Simulation summary

compound; symmetry; system; method; remark; result
orthorhombic Ir2Te3; No. 60; temperature: 300; Boltzmann equation in PET-MAD, on a structure that the potential relaxed and DFT didn't; -; "ratio of coherences' conductivity κC to total lattice thermal conductivity at room temperature (Boltzmann equation, machine-learned force field) 1 %; 4ph share of the total scattering rate of heat-carrying phonons at room temperature (phonon BTE with an ML potential) 3 %; phonon mean free path at 50% cumulative lattice thermal conductivity at room temperature (BTE, machine-learning potential) 62.6 nm"
BaNiP2; Cmcm; -; r2SCAN; -; theoretical bandgap 0.00 eV
tetragonal SnCa4SeS4; No. 87; -; r2SCAN; -; "density 3.34 g/cm3; energy relative to the most stable decomposition products 50 meV/atom; cohesive energy per atom 4.60 eV/atom"
monoclinic Ti9Zr5S28; No. 10; -; derived from perturbation theory for the dielectric response (r²SCAN); -; "highest principal index of refraction 3.92; max. principal BEC of Zr 9.55 e"
orthorhombic ScTeI; No. 59; -; r²SCAN+D4; -; splitting between the spin-up and spin-down valence band maxima 0.00 eV
AgGaI4; I-4; -; r²SCAN+rVV10; -; "highest piezoelectric coupling k² for thickness-longitudinal vibration 0.8 %; maximum longitudinal piezoelectric coefficient d33 7.2 pC/N; largest e33 over all crystal orientations 0.10 C/m²; maximum effective transverse piezoelectric coefficient e31,f 0.13 C/m²; maximum piezoelectric voltage constant g33 134.9 mV m/N; maximum energy harvesting figure of merit e31,f²/ε 0.3 GPa"
cubic PbSc3N; No. 221; -; PBE; -; "density 6.53 g/cm3; energy relative to the most stable decomposition products -27 meV/atom; cohesive energy per atom 5.16 eV/atom; density of states at the Fermi level 0.68 per eV per atom"
tetragonal CdThAsN; No. 129; -; HSE06; -; magnetic moment per atom 0.00 μB/atom
AgBiSeCl2; Cmcm; -; HSE06; -; theoretical direct gap Eg^dir 1.96 eV
orthorhombic OsAsP; No. 31; -; HSE06, on the structure from vdW-DF3-opt2, of the electrons alone; -; "refractive index n (HSE06) 3.888; HSE06 birefringence 0.339"
orthorhombic titanium(IV) oxybromide (TiOBr2); No. 44; -; r²SCAN+rVV10; -; E_f -2.00 eV/atom
tetragonal RuBa2H4; No. 139; non-spin-polarized; r2SCAN; -; E_f -0.45 eV/atom
RaCaBi; I4/mmm; -; r²SCAN+rVV10; -; theoretical bandgap 0.00 eV
α-magnesium dihydride; No. 136; carriers: holes; a thermal average over PBEsol's bands (fitted to HSE06's); -; hole conductivity effective mass (HSE06 bands) 1.291 m_e
Tl3AsO4; P63; start: r²SCAN; G0W0 from r²SCAN; -; "minimum direct G0W0 band gap (r2SCAN starting point) 4.27 eV; lowest direct bandgap relative to the fundamental bandgap (one-shot GW from r2SCAN) 0.30 eV"
orthorhombic SnHfO4; No. 18; -; HSE06; -; theoretical bandgap 4.91 eV
tetragonal CdTl2SiSe4; No. 121; -; r²SCAN+rVV10; without LO-TO splitting; highest Γ-point phonon frequency 400 cm⁻¹
orthorhombic AlYC; No. 63; -; r2SCAN; -; r2SCAN square-wire resistivity ρ (w = 8 nm, T = 300 K) 40.4 μΩ cm
orthorhombic WK2S4; No. 62; -; r²SCAN+rVV10; -; atomic volume 27.6 Å³ per atom
hexagonal Ni2Mg3Ca; No. 191; -; PBEsol; -; atomic volume 19.1 Å³ per atom
monoclinic Hf2SrSe4; No. 10; -; r²SCAN+rVV10; -; E_f -1.66 eV/atom
KCdP; P63/mmc; -; r2SCAN; -; "density 3.64 g/cm3; energy relative to the most stable decomposition products -91 meV/atom; cohesive energy per atom 2.25 eV/atom"
Al3B4N; Cm; -; r²SCAN, quasi-harmonic to first order; -; "r²SCAN orientation-averaged coefficient of linear thermal expansion at room temperature 5.8 ppm/K; mean linear CTE (300–1000 K, r2SCAN) 8.2 ppm/K; average Grüneisen parameter at room temperature (r2SCAN) 1.11"
monoclinic RhRuY2B4; No. 11; -; PBE; -; magnetic moment per atom 0.00 μB/atom
orthorhombic TlK2Sb2; No. 62; -; r2SCAN; -; "density 4.46 g/cm3; energy relative to the most stable decomposition products 32 meV/atom; cohesive energy per atom 2.21 eV/atom"
rhombohedral NbSbS2; No. 166; -; LDA; -; E_f -0.81 eV/atom
orthorhombic Ti2HfK6O9; No. 38; -; r2SCAN; -; E_f -2.67 eV/atom
cubic Os2TaDy; No. 225; -; PBEsol, quasi-harmonic to first order; -; "orientationally averaged linear TEC α at room temperature (GGA-PBEsol) 6.4 ppm/K; mean linear CTE (300–1000 K, PBEsol) 6.6 ppm/K; thermodynamic Gruneisen parameter γth from PBEsol at room temperature 1.84"
monoclinic Sb3AsO6; No. 4; -; HSE06; -; theoretical bandgap 4.21 eV
orthorhombic niobium dioxide bromide (NbO2Br); No. 40; -; HSE06; -; theoretical bandgap 2.69 eV
D023 hafnium trialuminide; -; -; PBEsol; -; PBEsol (∂P/∂T)_V at room temperature 3.51 MPa/K
tetragonal ZnCu2O4; No. 141; -; r2SCAN; -; E_f -0.90 eV/atom